First-principles data

the bands' velocities (r2SCAN, with PBEsol's spin-orbit correction) gives monoclinic Sn₅Se₆ (No. 12) a plasma energy in r2SCAN of 2.66 eV.

DFT (r2SCAN) gives orthorhombic Ni₃B (No. 62) a plasma energy in r2SCAN of 3.58 eV, a resistivity at 300 K of a square wire 8 nm wide in r2SCAN of 22.4 μΩ cm, a phonon-limited resistivity at 77 K by Ziman's formula in r2SCAN of 2.06 μΩ cm, a Drude lifetime of the electrons at 300 K in r2SCAN of 22.4 fs, a rise of the phonon-limited resistivity with temperature at 300 K in r2SCAN of 0.394 % per K and a ratio of the highest to the lowest resistivity by direction in r2SCAN of 2.05.

DFT (r2SCAN) predicts that monoclinic V₈GaC₄ (No. 12) has a plasma energy in r2SCAN of 2.39 eV, a resistivity at 300 K of a square wire 8 nm wide in r2SCAN of 76.9 μΩ cm, a phonon-limited resistivity at 77 K by Ziman's formula in r2SCAN of 8.98 μΩ cm, a Drude lifetime of the electrons at 300 K in r2SCAN of 8.5 fs, a rise of the phonon-limited resistivity with temperature at 300 K in r2SCAN of 0.416 % per K and a ratio of the highest to the lowest resistivity by direction of 2.37.

the bands' velocities (r2SCAN, with PBEsol's spin-orbit correction) gives orthorhombic ThRu (No. 63) a plasma energy in r2SCAN of 3.63 eV.